Calculated properties

* AlFe₂Zr₂ (#71), -3% [100] uniaxial strain: HSE12 mean density of states in a window of roughly ±0.2 eV centred on EF 0.389 states/eV per atom, strain-induced change in total energy 8.084 meV/atom, uniaxial stress σ (positive in tension) -5.507 GPa
* InCuMg (#216): HSE mean density of states in a window of roughly ±0.2 eV centred on EF 0.352 states/eV per atom, mean Fermi velocity ⟨vF⟩ 12.33 10⁵ m/s, G_Hill 23.45 GPa, polycrystalline Young's modulus (Hill) 61.99 GPa, c11 94.11 GPa, c12 40.01 GPa
* Y₃Mg₅ (#139): rev-vdW-DF2 mean density of states in a window of roughly ±0.2 eV centred on EF 0.811 states/eV per atom
* LuIr2Al3 (P6/mmm): LDA (VWN) mean density of states in a window of roughly ±0.2 eV centred on EF 0.549 states/eV per atom
* Ga₄Ca₂Sr (#71), +3.6% biaxial strain parallel to (001): HSE mean density of states in a window of roughly ±0.2 eV centred on EF 0.409 states/eV per atom, strain-induced change in total energy 19.17 meV/atom, mean in-plane stress (negative in compression) 2.935 GPa
* Sb4AlP4As (I-4m2): GGA-PBEsol mean density of states in a window of roughly ±0.2 eV centred on EF 0.356 states/eV per atom
* WFeB₄ (#71): GGA-PBEsol mean density of states in a window of roughly ±0.2 eV centred on EF 0.545 states/eV per atom, spin polarisation near the Fermi level -11.39 %, G_Hill 129.0 GPa, polycrystalline Young's modulus (Hill) 337.1 GPa, max. atomic spin moment ms 2.112 μB, isotropic Poisson ratio (VRH) 0.307
* BiIn₆Ba₂Sb (#38): BLYP mean density of states in a window of roughly ±0.2 eV centred on EF 0.433 states/eV per atom
* VNb2 (I4/mmm), on the lattice of VMo2: HISS mean density of states in a window of roughly ±0.2 eV centred on EF 1.081 states/eV per atom, mean Fermi velocity ⟨vF⟩ 5.183 10⁵ m/s
* NbCd3 (Pm-3m): r²SCAN-L mean density of states in a window of roughly ±0.2 eV centred on EF 0.458 states/eV per atom, mean Fermi velocity ⟨vF⟩ 4.478 10⁵ m/s
* Ga₂MnBaGe (#123), +2.4% biaxial strain parallel to (100): revTPSS mean density of states in a window of roughly ±0.2 eV centred on EF 0.451 states/eV per atom
* Zr2TiAu (P4/mmm): HSE mean density of states in a window of roughly ±0.2 eV centred on EF 0.630 states/eV per atom, mean Fermi velocity ⟨vF⟩ 2.995 10⁵ m/s
* famatinite Cu3SbS4 (I-42m), +1% uniaxial strain along [100]: mBEEF mean density of states in a window of roughly ±0.2 eV centred on EF 0.161 states/eV per atom
* AlRh₂La₂Si (#99), at the lattice parameters of La₂Co₂AlSi: r²SCAN mean density of states in a window of roughly ±0.2 eV centred on EF 0.426 states/eV per atom
* TiCu₃ (#225): GGA-PBEsol mean density of states in a window of roughly ±0.2 eV centred on EF 0.755 states/eV per atom, mean Fermi velocity ⟨vF⟩ 3.279 10⁵ m/s, G_Hill 43.89 GPa, polycrystalline Young's modulus (Hill) 120.5 GPa, c11 172.6 GPa, c12 150.6 GPa
* W₂VHf (#216): DFT-LDA mean density of states in a window of roughly ±0.2 eV centred on EF 1.145 states/eV per atom, mean Fermi velocity ⟨vF⟩ 5.072 10⁵ m/s
* AlSc₃O (#194): HSE mean density of states in a window of roughly ±0.2 eV centred on EF 0.719 states/eV per atom, G_Hill 69.80 GPa, polycrystalline Young's modulus (Hill) 169.2 GPa, c11 201.3 GPa, c12 53.94 GPa, c13 41.00 GPa
* Al₃Ru₂ (#139), uniaxially strained by +2% along [100], zero transverse strain: DFT-LDA mean density of states in a window of roughly ±0.2 eV centred on EF 0.273 states/eV per atom, strain-induced change in total energy 5.600 meV/atom, uniaxial stress σ (positive in tension) 6.714 GPa
* dizirconium silicide (Zr₂Si) (#140): r²SCAN+rVV10 mean density of states in a window of roughly ±0.2 eV centred on EF 0.440 states/eV per atom
* PbNiFe₂ (#216): PBEsol+SOC mean density of states in a window of roughly ±0.2 eV centred on EF 0.679 states/eV per atom, max. atomic spin moment ms 2.790 μB, maximum magnitude of the site-projected orbital moment 0.070 μB
* InGa2N2As (P3m1), +3.6% biaxial strain in the (10-10) plane: r²SCAN mean density of states in a window of roughly ±0.2 eV centred on EF 0.097 states/eV per atom, strain-induced change in total energy 25.82 meV/atom, mean in-plane stress (negative in compression) 6.589 GPa
* TiZrC₂ (#164), at the lattice parameters of ZrTiN₂: GGA-PBEsol mean density of states in a window of roughly ±0.2 eV centred on EF 0.167 states/eV per atom
* 1T-titanium(IV) selenide, +1.2% [112̄0] uniaxial strain: N12-SX mean density of states in a window of roughly ±0.2 eV centred on EF 0.086 states/eV per atom
* CuAg₃ (#194), at the lattice parameters of Pt₃Cu: r²SCAN+rVV10 mean density of states in a window of roughly ±0.2 eV centred on EF 0.298 states/eV per atom
* TaNb2W3 (P4/mmm): optB88-vdW mean density of states in a window of roughly ±0.2 eV centred on EF 0.682 states/eV per atom
* CuPtScMg (#216): r²SCAN mean density of states in a window of roughly ±0.2 eV centred on EF 0.538 states/eV per atom, mean Fermi velocity ⟨vF⟩ 6.452 10⁵ m/s, G_Hill 42.48 GPa, polycrystalline Young's modulus (Hill) 113.4 GPa, c11 147.7 GPa, c12 98.12 GPa
* MgCa₃ (#221): HISS mean density of states in a window of roughly ±0.2 eV centred on EF 0.797 states/eV per atom
* Ga₃InN₃As (#8), +3% biaxial strain parallel to (010): r²SCAN+D3(BJ) mean density of states in a window of roughly ±0.2 eV centred on EF 0.079 states/eV per atom, strain-induced change in total energy 21.40 meV/atom, mean in-plane stress (negative in compression) 7.434 GPa
* Ga₃Pt₂Y (#191): MS2 mean density of states in a window of roughly ±0.2 eV centred on EF 0.350 states/eV per atom
* Ru₃Zr₅ (#123), -0.75% [110] uniaxial strain: GGA-PBEsol mean density of states in a window of roughly ±0.2 eV centred on EF 0.705 states/eV per atom, strain-induced change in total energy 0.508 meV/atom, uniaxial stress σ (positive in tension) -1.179 GPa
* Cu2As (Immm): HSE mean density of states in a window of roughly ±0.2 eV centred on EF 0.229 states/eV per atom, mean Fermi velocity ⟨vF⟩ 9.468 10⁵ m/s
* MgMoAu2 (P4/mmm): LAK (remark: doubtful) mean density of states in a window of roughly ±0.2 eV centred on EF 0.489 states/eV per atom